Calculated properties

When ZrHgAg2S2Te2 (C2, no. 5) is calculated with r²SCAN, the average distance from the Zr site to its 2 nearest neighbors is 2.407 Å.